Calculated properties

DFT-HSE06 predicts that Ni6SiAs [P4/mmm] has a formation enthalpy of -0.27 eV per atom.